DFT results

Crystal, Space group, Case, Theory, E_vac − E_F [eV]
MgCu5, C2/m, "(100) surface, 3.9 Å film", SG4, 4.31